A (001) film of IrPt (about 8 Å thick, with Co for the outermost Ir) was studied in PBEsol, where its density of states within about 0.2 eV of the Fermi level equals 1.770 states/eV per atom, its spin polarisation near the Fermi level equals -30.49 % and its largest spin moment on one atom equals 1.890 μB. Within r²SCAN+rVV10, Sc₆Al₂O(111) in #225 (5.1 Å film) is found to have a surface energy of 1.5 J/m2. Pd₃Ge₄ in #166 was studied in r2SCAN, where its calculated band gap equals 0.0 eV. Within PBEsol, Nb₄MnMo in #10 is found to have a density of states within about 0.4 eV of the Fermi level of 0.699 states/eV per atom.